Calculated properties

Within DFT-PBEsol, MgAuZn2Se4 (I-42m) is found to have a volume of 24 Å³ per atom.

Within DFT-PBEsol, Y3Ru2In (P4/mmm) is found to have a volume of 21 Å³ per atom.

Hf2NbV5S12 (P1) (+1.2% biaxial strain in the (001) plane) was studied in DFT-HSE06, where its volume equals 20 Å³ per atom.

Within PET-MAD-S 1.6 (machine-learned potential), Zn2YSi2 (P4/mmm) is found to have a volume of 17 Å³ per atom.